Simulation summary

Formula, Case, Functional, Remark, Energy change on going from the polar form to this one [meV per 8-atom cell]
an NbOI2-type monolayer of TaOF2, "in a form with no polar shift, on the polar form's lattice", DFT (PBEsol), not checked against measurements; it has no polar well, 0.0
"sheet of NbOI2-type NbOClBr, Cl side up and Br side down", "in a form with the cell's two metals shifted opposite ways, on the polar form's lattice", r2SCAN+rVV10, not checked against measurements, 7.73
monolayer TaOI2 in the NbOI2 structure, "in a form with no polar shift, on its own relaxed lattice", DFT-LDA, not checked against measurements; it has no polar well, 0.0